crystal & space group & case & functional & result \\
\hline
ordered Mg$_{0.25}$Zn$_{0.75}$Te & Pmm2 & - & r2SCAN & lowest optical phonon at the zone centre (negative if imaginary) 47.50 cm⁻¹; mean lattice thermal conductivity at 300 K 12.77 W/(m K); mean lattice thermal conductivity at 300 K with a single isotope of each element 13.18 W/(m K) \\
GaPd$_{4}$ & Cmmm & in the Pd$_{4}$Si lattice & PBEsol & lowest optical phonon at the zone centre (negative if imaginary) 121.0 cm⁻¹ \\